r2SCAN+rVV10 gives HfZnGa11As13 (hafnium zinc gallium arsenide) in P1, #1 a mean atomic volume of 22.9 Å³/atom.
r2SCAN meta-GGA predicts that intermetallic Sr2CaNiCu2 in Cmcm, #63 has a mean atomic volume of 25.9 Å³/atom.
DFT (PBEsol) predicts that Ba2Sb (barium antimonide) in I4/mmm, #139 has a mean atomic volume of 41.0 Å³/atom.
r2SCAN meta-GGA gives HSeTh2 in P4/nmm, #129 a mean atomic volume of 23.6 Å³/atom.
r2SCAN meta-GGA gives MgHfS2 (magnesium hafnium sulfide) in P6_3/mmc, #194 a mean atomic volume of 17.3 Å³/atom.
r2SCAN meta-GGA gives K2Br (potassium bromide) in P6_3/mmc, #194 a mean atomic volume of 49.3 Å³/atom.
r2SCAN meta-GGA predicts that Pt3Si (platinum silicide) in Cmcm, #63 has a mean atomic volume of 15.4 Å³/atom.
r2SCAN meta-GGA gives Bi5Ir3Mo12O48 (bismuth iridium molybdenum oxide) in R3, #146 a mean atomic volume of 20.0 Å³/atom.
r2SCAN+rVV10 gives AgAuS4SiZn in I-4, #82 a mean atomic volume of 20.3 Å³/atom.
r2SCAN+rVV10 predicts that Ag3F4 (silver fluoride) in R-3m, #166 has a mean atomic volume of 13.5 Å³/atom.
r2SCAN meta-GGA gives intermetallic Ti2Ni5Pd in P3m1, #156 a mean atomic volume of 12.0 Å³/atom.
rev-vdW-DF2 predicts that FrRbS (francium rubidium sulfide) in R-3m, #166 has a mean atomic volume of 42.6 Å³/atom.
r2SCAN meta-GGA gives ordered CdSe0.25S0.75 in I-42m, #121 a mean atomic volume of 26.2 Å³/atom.
r2SCAN meta-GGA gives CsHf5Zr2N8 (cesium hafnium zirconium nitride) in R-3m, #166 a mean atomic volume of 13.1 Å³/atom.
r2SCAN+rVV10 predicts that AsMo3Na3Sb2 in P2_1/m, #11 (NSP calculation) has a mean atomic volume of 22.5 Å³/atom.
r2SCAN meta-GGA gives intermetallic HfCoGa5 in P4/mmm, #123 a mean atomic volume of 15.7 Å³/atom.